DFT results

compound  symmetry  case  functional  density of states within about 0.4 eV of the Fermi level [states/eV per atom]
ζ-Sn3Cu10  P6_3/m, hexagonal  point defect Au_{Cu} (site 2 of 4), 1/20 substitution  r2SCAN+rVV10  0.218